{"formula": "Ti2TaZrSi4", "sg": "Pmmm", "xc": "PET-OMat-S (machine-learned potential)", "formation energy [eV/atom]": -0.45}
{"formula": "Si2CGe", "sg": "R3m", "xc": "SevenNet-l3i5 (machine-learned potential)", "formation energy [eV/atom]": 0.29}
{"formula": "ZnMg3O4", "sg": "P4/mmm", "xc": "DFT-PBE", "formation energy [eV/atom]": -2.33}
{"formula": "Hf3VCN3", "sg": "Amm2", "case": "spins ferromagnetic", "xc": "optB88-vdW", "remark": "doubtful: it includes the strain energy of another functional's geometry", "formation energy [eV/atom]": -1.72}
{"formula": "AlGaIn2O6", "sg": "Cm", "xc": "DFT-PBE", "remark": "doubtful: it includes the strain energy of another functional's geometry", "formation energy [eV/atom]": -1.82}
{"formula": "Ag2Co", "sg": "Fm-3m", "xc": "optB88-vdW", "remark": "doubtful: it includes the strain energy of another functional's geometry", "formation energy [eV/atom]": 0.81}
{"formula": "Nb3TaO8", "sg": "Cmmm", "xc": "DFT-r2SCAN", "formation energy [eV/atom]": -2.78}
{"formula": "ScMgTe2I", "sg": "I-4m2", "xc": "MS2", "remark": "doubtful: it includes the strain energy of another functional's geometry", "formation energy [eV/atom]": -0.94}
{"formula": "La2CuTiS6", "sg": "Fm-3m", "xc": "DFT-PBE", "formation energy [eV/atom]": -1.28}
{"formula": "NaKGeAs2", "sg": "Ima2", "xc": "PET-OMAD-S+D3(BJ) (machine-learned potential)", "formation energy [eV/atom]": -0.30}
{"formula": "YPb2", "sg": "Cmce", "xc": "revPBE", "remark": "doubtful: it includes the strain energy of another functional's geometry", "formation energy [eV/atom]": -0.27, "lab value": "YPb2 (phase not stated): formation enthalpy -111.7 kJ/mol (direct isoperibol calorimetry)"}
{"formula": "Pt5Ca", "sg": "P6/mmm", "xc": "DFT-PBEsol", "formation energy [eV/atom]": -0.50}
{"formula": "HgZn7S8", "sg": "P3m1", "xc": "DFT (LDA)", "formation energy [eV/atom]": -0.80}
{"formula": "Li2GeCrS6", "sg": "R3", "xc": "PET-OMat-S (machine-learned potential)", "formation energy [eV/atom]": -0.47}
{"formula": "PbHgPt", "sg": "Imma", "xc": "PET-OMat-S (machine-learned potential)", "formation energy [eV/atom]": -0.04}
{"formula": "Ga3B3N5P", "sg": "P3m1", "xc": "rev-vdW-DF2", "formation energy [eV/atom]": 0.09}
{"formula": "scandium orthoniobate (ScNbO4)", "sg": "Cmmm", "xc": "DFT-PBE", "formation energy [eV/atom]": -3.05}
{"formula": "Zn4S2SeTe", "sg": "P3m1", "xc": "DFT-PBE", "formation energy [eV/atom]": -0.65}
{"formula": "InB3N3As", "sg": "Pmm2", "xc": "MACE-MPA-0+D3(BJ) (machine-learned potential)", "remark": "doubtful: it relaxed to a cell whose proportions differ from the given one's by over 8%", "formation energy [eV/atom]": -0.04}
{"formula": "Hg2MgO3", "sg": "Cmc2_1", "xc": "DFT-PBE", "formation energy [eV/atom]": -0.99}
{"formula": "TiGeSi", "sg": "Pmc2_1", "xc": "PET-OMAD-S (machine-learned potential)", "formation energy [eV/atom]": -0.50}
{"formula": "Ga3AlN2P2", "sg": "Cm", "xc": "PET-MAD-S 1.6 (machine-learned potential)", "formation energy [eV/atom]": -0.50}
{"formula": "ZrHfSi2O8", "sg": "P2", "xc": "DFT-r2SCAN", "remark": "doubtful: it includes the strain energy of another functional's geometry", "formation energy [eV/atom]": -3.17}
{"formula": "Sn2ZrSiO8", "sg": "P3m1", "xc": "DFT-PBEsol", "formation energy [eV/atom]": -2.09}
{"formula": "TlKBr2", "sg": "P-3m1", "xc": "DFT-r2SCAN", "formation energy [eV/atom]": -1.55}
{"formula": "Pt3NiGeSi3", "sg": "Pm", "xc": "MACE-MPA-0 (machine-learned potential)", "formation energy [eV/atom]": -0.58}
{"formula": "In5Sb3As2", "sg": "I-4m2", "xc": "DFT-PBEsol", "remark": "doubtful: it includes the strain energy of another functional's geometry", "formation energy [eV/atom]": -0.09}
{"formula": "ZnKCsSe2", "sg": "P-4m2", "xc": "MACE-MPA-0 (machine-learned potential)", "formation energy [eV/atom]": -0.57}
{"formula": "Ni3Co3Fe2", "sg": "P-4m2", "xc": "LAK", "remark": "doubtful: it includes the strain energy of another functional's geometry", "formation energy [eV/atom]": -0.04}
{"formula": "HfSnO4", "sg": "P-4m2", "xc": "DFT-r2SCAN", "formation energy [eV/atom]": -2.80}
{"formula": "In3BP4", "sg": "P-43m", "xc": "DFT-PBEsol", "formation energy [eV/atom]": -0.06}
{"formula": "Al3ScN4", "sg": "P3m1", "xc": "PET-OMat-S+D3(BJ) (machine-learned potential)", "formation energy [eV/atom]": -1.54}